Simulation summary

r²SCAN gives the (11-1) face of Be3V2O8 (beryllium orthovanadate) (C2, monoclinic) an E_surf of 0.38 J m-2. r²SCAN predicts that a Zr6ON2(113) slab (Pnnm, orthorhombic) has an E_surf of 1.83 J m-2. r²SCAN gives the (112) surface of In14O15 (Cm) an E_surf of 0.66 J m-2. r²SCAN predicts that a HfZrRu2(110) slab (Fm-3m, cubic) has an E_surf of 2.39 J m-2. r²SCAN predicts that a La6Ni6P17(310) slab (I-43m, cubic) (no spin) has an E_surf of 1.23 J m-2. r²SCAN gives a ZnGaAs3(301) slab (Pnn2, orthorhombic) an E_surf of 0.60 J m-2. r²SCAN gives the (110) surface of Rb4ZnGa12Sb4P6 (I-43m) an E_surf of 0.54 J m-2. r2SCAN+rVV10 predicts that a RbPrZnS3(010) slab (Cmcm, orthorhombic) has an E_surf of 0.37 J m-2.